Relaxed structures from a DFT study of Ti on Si's site at the C core of the 30° Shockley partial in SiC (F-43m)

They can include metastable forms and reference structures, such as a clean host or a free molecule. Learned potentials proposed many of the starting structures, and made any amorphous part.

The defect in the dipole's cell (C288Si287Ti), relaxed in r2SCAN:
576
Lattice="16.4965 -15.1155 0.7512 15.6266 15.1155 -0.6638 0 0 12.3218" pbc="T T T"
C 9.607 7.231 -0.272
Si 20.342 5.346 -0.167
C 20.322 7.225 -0.173
Si 11.405 7.854 -0.188
Si 22.092 7.859 -0.229
C 11.424 9.749 -0.168
C 16.857 2.197 -0.052
Si 13.279 2.825 -0.086
Si 18.62 2.83 -0.079
C 13.227 4.711 -0.141
C 18.574 4.714 -0.124
Si 15.006 5.337 -0.121
C 14.988 7.223 -0.132
Si 16.768 7.849 -0.129
C 16.771 9.735 -0.105
Si 13.22 10.371 -0.108
Si 18.547 10.359 -0.125
C 18.565 12.243 -0.074
Si 16.938 0.311 0.034
C 13.268 12.262 -0.038
Si 15.067 12.897 -0.02
C 9.974 -0.365 0.128
Si 11.669 0.3 0.051
C 13.502 -2.837 0.17
Si 9.989 -2.256 0.236
Si 20.633 -2.186 0.179
C 22.517 -5.325 0.313
C 24.321 -2.758 0.333
Si 8.253 -4.816 0.368
Si 24.314 -4.678 0.386
C 8.273 -2.995 0.364
C 6.463 -5.393 0.452
Si 4.701 -2.241 0.542
C 4.72 -0.349 0.643
Si 26.149 -2.173 0.652
Si 3.036 0.317 0.733
C 31.681 -0.322 0.84
Si 29.927 0.317 0.894
C 3.2 2.211 0.889
Si 5.011 2.82 0.943
C 26.303 -0.285 0.953
C 5.087 4.718 1.044
Si 26.523 2.894 1.135
C 26.545 4.765 1.167
Si 6.893 5.341 1.173
Si 8.707 7.878 1.239
C 7.359 -0.499 1.263
C 8.806 2.14 1.289
C 24.752 2.348 1.256
C 10.531 4.707 1.329
Si 22.995 5.387 1.286
C 22.984 7.255 1.294
Si 10.577 2.817 1.397
Si 21.273 2.846 1.401
C 15.906 4.71 1.428
C 21.236 4.728 1.364
Si 12.319 5.337 1.382
Si 17.679 5.339 1.416
C 12.307 7.228 1.365
C 17.659 7.223 1.407
Si 19.433 7.849 1.378
Si 14.095 7.852 1.405
C 14.107 9.742 1.432
C 19.43 9.729 1.398
Si 15.893 10.369 1.446
C 23.088 -0.308 1.491
C 14.186 2.194 1.477
C 19.517 2.205 1.466
Si 15.955 2.825 1.476
C 15.933 12.259 1.508
Si 17.719 12.893 1.494
C 12.528 -0.327 1.626
C 17.846 -0.318 1.586
Si 8.999 0.26 1.591
Si 14.282 0.309 1.587
Si 19.601 0.321 1.552
Si 24.728 0.529 1.591
C 14.398 -12.903 1.69
Si 16.179 -12.273 1.666
C 16.228 -10.382 1.727
Si 18.014 -9.754 1.736
Si 16.22 -4.719 1.739
C 16.174 -2.834 1.691
Si 12.611 -2.212 1.71
Si 17.943 -2.202 1.685
Si 12.69 -9.738 1.777
C 12.691 -7.857 1.796
C 18.03 -7.863 1.762
Si 14.465 -7.232 1.764
Si 19.818 -7.236 1.796
C 14.447 -5.348 1.754
C 19.81 -5.344 1.78
Si 10.889 -4.737 1.818
Si 21.597 -4.708 1.827
C 10.857 -2.857 1.785
C 21.556 -2.82 1.764
Si 7.356 -2.304 1.844
Si 23.334 -2.157 1.785
C 23.407 -7.867 1.906
Si 9.136 -7.249 1.896
C 9.125 -5.381 1.91
C 25.22 -5.326 1.963
Si 5.576 -4.765 2.007
C 5.587 -2.894 2.035
Si 27.027 -4.724 2.111
Si 5.761 0.262 2.097
C 27.066 -2.832 2.187
Si 28.884 -2.215 2.261
C 2.187 -0.327 2.273
Si 0.439 0.314 2.324
C 29.03 -0.321 2.413
Si 27.296 0.324 2.503
C 5.856 2.122 2.451
C 27.377 2.225 2.644
C 7.816 4.766 2.741
Si 25.661 5.385 2.73
Si 23.89 2.948 2.824
C 23.877 4.8 2.814
Si 9.618 5.338 2.838
C 9.618 7.244 2.808
C 22.164 2.225 2.941
Ti 7.774 2.732 2.863
C 13.224 4.707 2.94
Si 20.344 5.349 2.912
C 14.989 7.224 2.948
C 20.324 7.229 2.907
Si 11.41 7.862 2.892
Si 22.095 7.866 2.851
C 11.424 9.757 2.913
Si 22.224 0.333 3.041
C 11.494 2.182 2.977
C 16.859 2.198 3.027
Si 13.274 2.818 2.996
Si 18.621 2.832 3.001
C 18.576 4.715 2.956
Si 15.005 5.336 2.96
Si 16.77 7.851 2.952
C 16.778 9.74 2.976
Si 13.219 10.374 2.974
Si 18.558 10.365 2.956
C 13.26 12.265 3.046
C 18.599 12.256 3.006
C 15.193 -0.321 3.132
C 20.486 -0.309 3.12
Si 11.59 0.299 3.142
Si 16.947 0.312 3.112
Si 15.058 12.898 3.063
C 17.051 -12.905 3.197
Si 18.844 -12.276 3.202
C 13.512 -2.841 3.249
Si 15.273 -2.206 3.219
C 9.798 -0.353 3.231
Si 13.527 -12.266 3.25
C 13.566 -10.376 3.301
C 18.901 -10.384 3.277
Si 20.697 -9.76 3.328
Si 15.345 -9.749 3.278
C 15.354 -7.861 3.3
Si 11.803 -7.237 3.349
Si 17.135 -7.234 3.299
C 11.787 -5.36 3.343
C 17.12 -5.346 3.288
Si 13.553 -4.724 3.295
Si 18.901 -4.718 3.303
C 18.854 -2.831 3.25
Si 9.947 -2.226 3.32
Si 20.629 -2.192 3.265
C 10.032 -7.867 3.409
C 20.719 -7.863 3.351
Si 22.514 -7.232 3.427
C 22.52 -5.324 3.397
C 24.331 -2.747 3.41
C 6.456 -5.375 3.533
Si 8.218 -4.737 3.454
Si 24.318 -4.674 3.466
C 8.18 -2.82 3.454
Si 4.767 -2.248 3.624
Si 26.179 -2.184 3.73
C 4.942 -0.358 3.713
Si 3.142 0.3 3.804
C 31.654 -0.323 3.928
C 26.42 -0.317 4.046
Si 29.905 0.318 3.985
Si 24.774 0.528 3.956
C 3.241 2.197 3.985
Si 5.047 2.809 4.032
C 5.101 4.71 4.121
Si 26.537 2.902 4.22
C 26.55 4.77 4.249
C 24.781 2.342 4.341
Si 6.904 5.335 4.263
Si 8.71 7.879 4.32
C 10.524 4.691 4.412
C 21.234 4.729 4.445
Si 22.993 5.39 4.372
C 12.305 7.224 4.445
C 22.983 7.256 4.374
C 8.851 2.069 4.531
C 19.513 2.206 4.547
Si 10.586 2.787 4.5
Si 21.268 2.847 4.484
C 15.907 4.71 4.508
Si 12.315 5.33 4.464
Si 17.68 5.339 4.497
C 17.659 7.222 4.487
Si 19.433 7.848 4.459
Si 14.094 7.85 4.485
C 14.107 9.741 4.51
C 19.429 9.727 4.482
Si 15.894 10.369 4.525
C 23.197 -0.272 4.597
Si 19.589 0.321 4.642
C 14.189 2.194 4.557
Si 15.957 2.825 4.555
C 15.935 12.259 4.582
Si 17.722 12.894 4.567
Si 16.175 -12.271 4.75
C 12.536 -0.33 4.676
C 17.838 -0.318 4.67
Si 14.287 0.308 4.65
C 14.391 -12.902 4.772
C 16.227 -10.38 4.809
Si 18.013 -9.751 4.818
C 18.03 -7.86 4.843
Si 14.465 -7.231 4.846
C 14.446 -5.347 4.837
Si 16.219 -4.719 4.821
C 10.858 -2.863 4.842
C 16.172 -2.834 4.774
C 21.573 -2.807 4.844
Si 12.611 -2.215 4.778
Si 17.94 -2.202 4.768
Si 12.693 -9.735 4.859
C 12.692 -7.855 4.879
Si 19.819 -7.233 4.878
C 19.814 -5.34 4.861
Si 10.89 -4.741 4.885
Si 21.603 -4.701 4.909
Si 23.363 -2.139 4.873
Si 8.963 0.236 4.865
C 23.413 -7.872 5
Si 9.136 -7.251 4.957
C 9.126 -5.385 4.955
C 25.219 -5.326 5.045
Si 5.574 -4.771 5.101
C 5.579 -2.904 5.15
Si 7.341 -2.301 5.107
Si 27.025 -4.724 5.197
C 27.061 -2.832 5.281
C 2.199 -0.325 5.319
Si 28.877 -2.209 5.35
Si 0.448 0.314 5.381
Si 5.729 0.284 5.36
C 29.005 -0.315 5.517
Si 27.249 0.337 5.603
C 5.968 2.175 5.579
C 7.35 -0.495 5.69
C 27.376 2.23 5.731
C 7.812 4.667 5.844
Si 25.656 5.387 5.81
Si 7.823 2.747 5.897
Si 23.895 2.907 5.893
C 23.88 4.778 5.889
Si 9.609 5.321 5.921
C 9.609 7.23 5.888
Si 22.092 7.858 5.932
C 22.16 2.226 6.016
C 13.228 4.711 6.022
C 18.574 4.714 6.037
Si 15.007 5.338 6.041
Si 20.342 5.346 5.994
C 14.989 7.224 6.029
C 20.322 7.225 5.988
Si 11.406 7.854 5.972
Si 16.769 7.85 6.032
C 11.424 9.749 5.993
Si 18.55 10.361 6.037
Si 22.258 0.344 6.104
C 11.529 2.183 6.07
C 16.857 2.197 6.109
Si 13.289 2.824 6.083
Si 18.62 2.831 6.082
C 16.773 9.737 6.056
Si 13.22 10.371 6.053
C 18.57 12.247 6.088
C 13.268 12.262 6.123
Si 15.067 12.897 6.141
C 15.177 -0.32 6.216
C 20.503 -0.303 6.183
Si 11.679 0.295 6.218
Si 16.938 0.311 6.195
C 17.056 -12.905 6.273
Si 13.525 -12.266 6.334
Si 18.851 -12.275 6.283
C 13.502 -2.837 6.332
C 18.857 -2.829 6.328
Si 15.266 -2.205 6.3
Si 20.632 -2.186 6.34
C 9.992 -0.385 6.308
C 13.566 -10.377 6.383
C 18.904 -10.384 6.353
Si 20.701 -9.765 6.409
Si 15.345 -9.749 6.359
C 15.355 -7.861 6.381
C 20.72 -7.867 6.431
Si 11.798 -7.233 6.431
Si 17.135 -7.233 6.38
C 11.777 -5.353 6.425
C 17.122 -5.346 6.368
Si 13.547 -4.721 6.376
Si 18.902 -4.716 6.383
Si 9.996 -2.264 6.404
C 10.023 -7.854 6.49
Si 22.513 -7.234 6.511
C 22.518 -5.328 6.479
Si 8.254 -4.819 6.529
Si 24.314 -4.679 6.548
C 8.276 -2.999 6.527
C 24.321 -2.758 6.495
C 6.464 -5.394 6.614
Si 4.708 -2.235 6.707
Si 26.149 -2.173 6.813
C 4.739 -0.337 6.813
Si 3.05 0.318 6.899
C 31.681 -0.322 7.002
C 26.303 -0.285 7.114
Si 29.927 0.317 7.055
C 3.239 2.211 7.064
Si 5.062 2.822 7.122
C 5.098 4.714 7.21
Si 26.522 2.894 7.296
C 26.544 4.765 7.328
Si 6.905 5.319 7.346
C 7.371 -0.505 7.427
C 24.751 2.348 7.416
Si 22.995 5.387 7.447
Si 8.708 7.873 7.401
C 8.794 2.141 7.509
C 10.527 4.7 7.492
C 21.236 4.728 7.525
Si 12.316 5.333 7.544
C 12.305 7.225 7.527
C 22.984 7.254 7.455
Si 19.434 7.849 7.539
C 14.191 2.194 7.644
C 19.517 2.205 7.627
Si 10.576 2.807 7.558
Si 15.958 2.825 7.64
Si 21.272 2.846 7.562
C 15.906 4.711 7.589
Si 17.68 5.34 7.578
C 17.659 7.223 7.568
Si 14.093 7.851 7.566
C 14.106 9.742 7.593
C 19.431 9.73 7.559
Si 15.893 10.369 7.607
C 17.846 -0.317 7.747
C 23.087 -0.308 7.652
Si 19.601 0.321 7.713
C 15.933 12.259 7.668
Si 17.72 12.894 7.655
Si 16.18 -12.272 7.829
Si 17.943 -2.202 7.846
C 12.533 -0.328 7.794
Si 9.006 0.262 7.75
Si 14.286 0.309 7.752
Si 24.727 0.53 7.752
C 14.398 -12.902 7.851
C 16.229 -10.381 7.888
Si 18.015 -9.753 7.898
Si 12.689 -9.737 7.938
C 18.03 -7.863 7.923
Si 14.464 -7.231 7.925
C 14.446 -5.347 7.915
C 19.81 -5.345 7.941
Si 16.22 -4.719 7.9
C 16.174 -2.834 7.852
C 21.556 -2.82 7.925
Si 12.613 -2.213 7.875
Si 23.334 -2.157 7.946
C 12.69 -7.857 7.958
Si 19.817 -7.236 7.958
Si 10.89 -4.739 7.982
Si 21.596 -4.708 7.99
C 10.86 -2.86 7.953
Si 7.36 -2.307 8.006
C 23.415 -7.885 8.077
Si 9.136 -7.249 8.058
C 9.126 -5.382 8.072
C 25.22 -5.33 8.125
Si 5.577 -4.765 8.169
C 5.59 -2.894 8.197
Si 27.026 -4.726 8.272
C 27.065 -2.833 8.348
Si 5.798 0.272 8.272
Si 28.883 -2.216 8.422
C 2.189 -0.326 8.432
Si 0.441 0.315 8.483
C 29.028 -0.322 8.574
Si 27.295 0.324 8.663
C 5.988 2.154 8.656
C 27.376 2.225 8.805
C 7.812 4.665 8.925
Si 25.661 5.385 8.892
Si 7.816 2.746 8.954
Si 23.89 2.948 8.985
C 23.877 4.8 8.975
Si 9.607 5.32 9.003
C 9.608 7.228 8.969
Si 22.095 7.866 9.012
C 11.487 2.182 9.141
C 22.164 2.225 9.102
C 13.221 4.706 9.102
C 18.576 4.715 9.117
Si 15.004 5.335 9.121
Si 20.344 5.349 9.073
C 14.988 7.223 9.109
C 20.325 7.229 9.068
Si 11.404 7.854 9.053
Si 16.77 7.851 9.113
C 16.778 9.74 9.136
C 11.42 9.751 9.074
Si 13.216 10.371 9.135
Si 18.559 10.366 9.117
Si 22.224 0.333 9.202
C 16.861 2.197 9.19
Si 13.27 2.818 9.16
Si 18.622 2.832 9.163
C 13.259 12.263 9.206
C 18.6 12.258 9.166
Si 15.056 12.897 9.222
C 15.196 -0.322 9.296
C 20.486 -0.308 9.281
Si 11.588 0.3 9.305
Si 16.948 0.312 9.274
C 17.057 -12.904 9.356
Si 13.525 -12.266 9.41
Si 18.854 -12.275 9.364
C 18.903 -10.383 9.437
Si 15.344 -9.748 9.438
C 17.12 -5.346 9.448
C 13.514 -2.842 9.412
C 18.854 -2.831 9.411
Si 15.274 -2.206 9.381
Si 20.628 -2.192 9.426
C 9.793 -0.345 9.393
C 13.565 -10.376 9.462
Si 20.7 -9.762 9.492
C 15.353 -7.86 9.461
C 20.719 -7.864 9.511
Si 11.803 -7.237 9.511
Si 17.134 -7.233 9.46
C 11.788 -5.361 9.506
Si 13.553 -4.724 9.457
Si 18.9 -4.717 9.464
Si 9.946 -2.222 9.483
C 10.032 -7.867 9.571
Si 22.515 -7.237 9.588
C 22.52 -5.327 9.557
Si 8.219 -4.737 9.615
Si 24.317 -4.676 9.627
C 8.181 -2.82 9.617
C 24.33 -2.749 9.571
C 6.456 -5.375 9.694
Si 4.767 -2.244 9.782
Si 26.179 -2.185 9.891
C 4.945 -0.351 9.87
Si 3.143 0.303 9.962
C 31.652 -0.323 10.086
Si 29.904 0.317 10.145
Si 24.774 0.527 10.117
C 3.253 2.199 10.139
C 26.419 -0.318 10.206
Si 5.065 2.811 10.196
C 5.1 4.711 10.283
Si 26.536 2.902 10.381
C 26.55 4.77 10.41
Si 6.902 5.323 10.421
C 24.781 2.342 10.502
Si 22.993 5.391 10.533
C 22.983 7.256 10.535
Si 8.707 7.874 10.481
C 8.745 2.129 10.59
Si 10.551 2.796 10.643
Si 21.269 2.847 10.645
C 10.517 4.692 10.575
C 21.235 4.729 10.606
Si 12.311 5.329 10.625
C 12.302 7.222 10.606
C 17.658 7.222 10.648
Si 14.092 7.849 10.646
Si 19.433 7.848 10.62
C 19.428 9.727 10.643
C 14.187 2.194 10.717
C 19.514 2.206 10.708
Si 15.957 2.825 10.716
C 15.906 4.71 10.668
Si 17.68 5.338 10.657
C 14.106 9.74 10.671
Si 15.892 10.368 10.686
C 15.933 12.258 10.742
Si 17.72 12.894 10.726
C 12.534 -0.329 10.838
C 17.839 -0.318 10.832
C 23.197 -0.272 10.757
Si 14.286 0.308 10.812
Si 19.59 0.321 10.803
C 14.389 -12.902 10.93
Si 16.172 -12.27 10.906
C 16.173 -2.834 10.935
Si 12.611 -2.214 10.94
Si 17.941 -2.202 10.929
C 16.225 -10.379 10.967
Si 12.693 -9.735 11.02
Si 18.012 -9.749 10.977
C 12.692 -7.856 11.041
C 18.029 -7.859 11.002
Si 14.465 -7.231 11.008
Si 19.818 -7.232 11.037
C 14.447 -5.347 10.998
C 19.813 -5.339 11.02
Si 10.89 -4.74 11.047
Si 16.22 -4.719 10.982
C 10.857 -2.86 11.003
C 21.573 -2.806 11.003
Si 23.363 -2.139 11.033
Si 8.927 0.264 10.998
Si 9.136 -7.25 11.119
C 9.126 -5.384 11.117
Si 21.602 -4.7 11.068
C 23.413 -7.882 11.154
C 25.218 -5.329 11.205
Si 5.573 -4.771 11.26
C 5.577 -2.903 11.309
Si 7.337 -2.297 11.266
Si 27.024 -4.727 11.358
C 27.06 -2.834 11.442
Si 28.877 -2.21 11.511
C 2.194 -0.325 11.474
Si 0.443 0.315 11.538
Si 5.715 0.288 11.522
C 29.005 -0.315 11.677
C 7.337 -0.488 11.846
Si 27.25 0.336 11.764
C 5.941 2.177 11.753
C 27.376 2.23 11.891
Si 7.778 2.77 12.036
C 7.801 4.681 12.003
Si 25.656 5.387 11.971
Si 23.896 2.907 12.054
C 23.881 4.778 12.05
Si 9.603 5.324 12.084
C 11.507 2.186 12.215
C 22.161 2.226 12.177
C 20.504 -0.303 12.345
Si 22.258 0.344 12.265
C 17.049 -12.904 12.426
Si 18.84 -12.274 12.431
C 15.177 -0.32 12.377
Si 13.526 -12.267 12.494
C 13.567 -10.377 12.544
C 18.9 -10.382 12.51
Si 15.345 -9.749 12.52
C 15.355 -7.862 12.542
Si 17.135 -7.233 12.541
C 17.122 -5.346 12.529
Si 13.548 -4.721 12.537
Si 18.903 -4.716 12.544
C 18.858 -2.829 12.489
Si 15.267 -2.205 12.461
Si 20.696 -9.762 12.566
C 20.718 -7.863 12.588
Si 11.798 -7.233 12.591
C 11.778 -5.353 12.585
C 10.024 -7.854 12.651
Si 22.511 -7.231 12.664
